DFT results

- olivine-type CoPO$_{4}$, As atom occupying a P lattice site (AsP), dopant: As, 25%: r2SCAN meta-GGA (remark: not the ground state) calculated widest gap near the Fermi level 0.788 eV, calculated gap between filled and empty levels 0.788 eV
- cadmium indium oxide (CdIn$_{2}$O$_{4}$) in I4$_{1}$/amd, Nb atom occupying a Cd lattice site (NbCd), 1 of 4 replaced: HSE06 hybrid DFT calculated widest gap near the Fermi level 1.815 eV, calculated gap between filled and empty levels 0.000 eV
- scandium indium gallium nitride (Sc$_{2}$In$_{3}$GaN$_{6}$) in Cm, As atom occupying a N lattice site (AsN) (site 6 of 6), 1 of 24 replaced: DFT-LDA calculated widest gap near the Fermi level 0.700 eV, calculated gap between filled and empty levels 0.700 eV
- Ga5AlN6 in C222, neutral N vacancy (next to 1 Al and 3 Ga), 24-atom cell: DFT-LDA calculated widest gap near the Fermi level 1.662 eV, calculated gap between filled and empty levels 0.000 eV
- chromium gallium aluminum oxide (CrGa$_{2}$AlO$_{6}$) in R3, neutral Ga vacancy (VGa) (site 1 of 2), 40-atom supercell: DD-PBE0 (remark: doubtful) calculated widest gap near the Fermi level 2.531 eV
- potassium beryllium arsenide (K$_{4}$BeAs$_{2}$) in R$\bar{3}$m, Se atom occupying an As lattice site (SeAs), 1 of 8 replaced: optPBE-vdW calculated widest gap near the Fermi level 0.662 eV, calculated gap between filled and empty levels 0.000 eV
- AlB4P3As2 in R3m, Sb substituting for P (site 1 of 3), 1 in 12: HSE06 hybrid DFT calculated widest gap near the Fermi level 1.105 eV, calculated gap between filled and empty levels 1.105 eV
- In$_{4}$Ga$_{12}$AsSe$_{15}$ in P1: HSE06+D3(BJ) calculated widest gap near the Fermi level 1.010 eV, calculated gap between filled and empty levels 0.000 eV